Simulation summary

Calculations on the third TS of the aqueous Al(OH)₂(H₂O)-PH₂ + HBr reaction (Al-P bond-breaking pathway, cluster model of AlP) (3 further explicit waters, etchant at 1 mol/L, its parts already together, a path on which the metal first binds the new group; at this point: Al-P breaks) with ωB97M-V/SMD//B3LYP-D4 yield a WBI of the Al–P bond to the leaving group of 0.25, an IAO charge on the central Al atom of 1.27 e and an IAO-derived partial atomic charge on the P being displaced of 0.14 e.